{"formula": "the reaction Hf(HF)(NH)F2* → Hf(NH)F2* + HF* on Hf/N-terminated HfN(100)", "xc": "harmonic transition-state theory on optB88-vdW//rev-vdW-DF2", "remark": "the same calculation in rev-vdW-DF2 missed its lab check on barriers; freeing the products takes more than this barrier; no saddle, as the path falls straight to the products; a reactant or product has no intact minimum", "decadic logarithm of the forward rate coefficient in s⁻¹ at 200 °C": 13.0, "decadic logarithm of the forward rate coefficient in s⁻¹ at 300 °C": 13.1, "decadic logarithm of the forward rate coefficient in s⁻¹ at 400 °C": 13.1}
{"formula": "diamond-cubic Ge", "sg": "Fd-3m", "case": "interstitial Ti, at the measured lattice, charge +1, spin 3/2, about Td symmetry, nucleus: Ge with 4 Ge at 2.43 to 2.52 Å and 1 Ti at 2.57 Å, 2.57 Å from the atom with the most spin, mean of 4 alike", "xc": "hybrid DFT (HSE06)", "local spin population from Voronoi analysis [electrons]": 0.040, "s-orbital spin population in the atom's PAW sphere [electrons]": -0.005, "integrated p spin density inside the atomic PAW sphere [electrons]": -0.012, "d-projected spin magnetization within the atom's PAW sphere [electrons]": 0.016}
{"formula": "Zr adatom on a free-standing graphene sheet with a C monovacancy edged by 3 N dopants, one on each rim site", "xc": "HSE06+rVV10 on r2SCAN+rVV10 geometries", "remark": "not checked against measurements; leaving the opening costs more", "through-sheet diffusion barrier from the deepest site [eV]": 2.25}
{"formula": "amorphous 2:1:3 indium-gallium-zinc oxide", "case": "Ga atom (bonded to 4 O; 2.97 Å from the defect) at interstitial H (charge -1; as a hydroxyl; nearest metals Zn at 2.4 Å, Zn at 2.5 Å, Ga at 2.5 Å, In at 2.8 Å and Ga at 3.0 Å)", "xc": "LAK on r2SCAN geometries", "remark": "such values missed their lab check; a learned potential made the glass; metals trap two of the electrons, and in HSE06 such forms are almost never as stable as charge +1; includes a lasting rearrangement of the glass", "NQCC C_Q for Ga-71 [MHz]": 13.9}